DFT results

rutile (titanium dioxide), Ir replacing Ti (Ir_{Ti}), charge 0, spin 1/2, about C2h symmetry by r²SCAN on HSE06 geometries => sum of Ir atomic spin populations 0.60 electrons, sum of O atomic spin populations 0.39 electrons, sum of Ti atomic spin populations 0.01 electrons
zinc oxide, Ir replacing Zn (Ir_{Zn}), charge +1, spin 1, about Cs symmetry by DD-PBE0 on HSE06 geometries => sum of Ir atomic spin populations 1.41 electrons, sum of O atomic spin populations 0.53 electrons, sum of Zn atomic spin populations 0.06 electrons